- Ca2MgPd3Sn4 (P-4m2): r2SCAN mean Bader basin volume (Ca) 15.4 Å³, mean Bader basin volume (Mg) 6.9 Å³, mean Bader basin volume (Pd) 25.9 Å³, mean Bader basin volume (Sn) 28.5 Å³
- CP2Zr6 (C2/m): r2SCAN colour CIELAB (L*) 75, colour CIELAB (a*) 2, colour CIELAB (b*) 1, colour CIELAB (C*) 2
- ordered IrGe0.5Si0.5 (P21/c): r2SCAN states at the Fermi level per eV per atom of its element (Ir 5d) 0.50, states at the Fermi level per eV per atom of its element (Ge 4s) 0.039, states at the Fermi level per eV per atom of its element (Ge 4p) 0.23, states at the Fermi level per eV per atom of its element (Si 3p) 0.18
- PdAu4Zn (C2/m): r2SCAN mean Bader charge (Pd) -0.01 e, mean Bader charge (Au) -0.17 e, mean Bader charge (Zn) 0.71 e
- CoMgO6Sr3 (C2/c): r2SCAN+U bulk over shear modulus 1.81, longitudinal sound speed 6.43 km/s, transverse sound speed 3.63 km/s, mean sound speed 4.03 km/s, Debye temperature 513 K, minimum lattice thermal conductivity 1.4 W/(m K)
- Ge2In3La3Mn (P-62m): r2SCAN volume 25.2 Å³ per atom
- ordered SiTe1.5S0.5 (Cm): r2SCAN+rVV10 mean Bader basin volume (Si) 13.2 Å³, mean Bader basin volume (Te) 45.0 Å³, mean Bader basin volume (S) 36.1 Å³
- C3H6O2 (Pnma): r2SCAN+rVV10 mean electron effective mass 3.30 electron masses
- Au8Pd2Pt (C2/m): r2SCAN interband ε2 (0.5 eV) 70, interband ε2 (0.75 eV) 22, interband ε2 (1 eV) 17, interband ε2 (1.25 eV) 19, interband ε2 (1.5 eV) 18, interband ε2 (2 eV) 15
- Fe2Pd4Pt (Immm): r2SCAN plasma frequency 4.49 eV, rms Fermi velocity 4.24 ×10⁵ m/s, resistivity times mean free path 11.3 ×10⁻¹⁶ Ω m², lowest plasma frequency 1.89 eV, highest plasma frequency 6.83 eV, resistivity times mean free path along best axis 5.05 ×10⁻¹⁶ Ω m²
- RaPtPoO6 (P312): r2SCAN hole mass (in the ab plane) 2.8 m_e, hole mass (along c) 4.4 m_e
- Li2Na2O4Pt (C2/m): r2SCAN volume 10.7 Å³ per atom
- La3Ni2Si2 (Immm): r2SCAN colour CIELAB (L*) 76, colour CIELAB (a*) 1, colour CIELAB (b*) 1, colour CIELAB (C*) 2
- InNa4O6Sb (C2): r2SCAN volume 12.1 Å³ per atom
- Al2MnV (F-43m): r2SCAN mean Bader charge (V) 0.30 e, mean Bader charge (Mn) -0.75 e, mean Bader charge (Al) 0.22 e
- Rb2LiNp2S6 (C2/m): HSE06 calculated least direct gap 1.00 eV
- Cl6CsHg2Li (R-3): r2SCAN+rVV10 formation energy -1.38 eV per atom
- SrIn2Bi2 (P63/mmc): r2SCAN+rVV10 elastic constant (C11) 65.5 GPa, elastic constant (C12) 24.0 GPa, elastic constant (C13) 23.9 GPa, elastic constant (C33) 58.7 GPa, elastic constant (C44) 20.3 GPa
- BrCl5Cs2Pd (I4mm): r2SCAN+rVV10 nearest neighbours (Pd–Cl) 2.34 Å, nearest neighbours (Pd–Br) 2.47 Å, nearest neighbours (Cs–Cl) 3.59 Å
- Pt2ScZn2 (P21/m): r2SCAN mean Bader charge (Sc) 1.66 e, mean Bader charge (Pt) -1.14 e, mean Bader charge (Zn) 0.31 e
- Ag2AlPd8 (C2/m): r2SCAN absorption of a small sphere in water (400 to 700 nm) 18 μm²/μm³, absorption of a small sphere in water (700 to 1350 nm) 4.1 μm²/μm³
- Bi3Mg2Nb3O14 (R-3m): r2SCAN electron density of states mass 0.63 m_e, effective density of conduction states at 300 K 1.3e+19 per cm³, distance to the next conduction band 0.14 eV, hole mass 1.9 m_e, hole density of states mass 3.0 m_e, effective density of valence states at 300 K 1.3e+20 per cm³
- TiNbRhAu (P4mm): r2SCAN states at the Fermi level 1.02 per eV per atom
- FeIr5Rh6 (Immm): r2SCAN plasma frequency 4.09 eV, rms Fermi velocity 3.00 ×10⁵ m/s, resistivity times mean free path 9.77 ×10⁻¹⁶ Ω m², lowest plasma frequency 3.65 eV, highest plasma frequency 4.40 eV, resistivity times mean free path along best axis 8.56 ×10⁻¹⁶ Ω m²